Computed values

| compound | case | theory | remark | Hf 4f7/2 XPS peak position on a binding-energy scale zeroed at the adsorbate-free surface's vacuum level and calibrated with one measured line [eV] |
|---|---|---|---|---|
| hydroxylated monoclinic HfO₂ (1̄11) facet with 2.3 terminal OH and 2.3 μ-OH groups per nm² | surface Hf atom (bonded to 6 O, and to Cl of the adsorbate; 1.8 Å below the adsorbate-free surface's top heavy atom; one of 2 alike) beside the adsorbed product of the step O-H* + ZrCl4 → O-ZrCl3* + HCl, coverage 0.76 × 10¹⁴ cm⁻² | r2SCAN ΔSCF on r2SCAN+rVV10 geometries | its lab check passed, but had no case like this; its calibration, in a metal, may not carry over; the product may have lower forms; less sure for a transition metal in a compound | 21.46 |
| dried amorphous SiO2, with strained, exposed Si and 1.4 free OH per nm² | Hf atom (in F2Hf; bonded to 2 F, and to 3 O of the surface) of reacted HfF4 (split into F2Hf (on O) and 2 × F (on Si)), coverage 0.69 per nm² | r2SCAN ΔSCF on r2SCAN+rVV10 geometries | its lab check passed, but had no case like this; one small patch, and a learned potential made the glass; the surface is metastable, as it has a lower form; its calibration, in a metal, may not carry over; other products may be lower; less sure for a transition metal in a compound | 23.15 |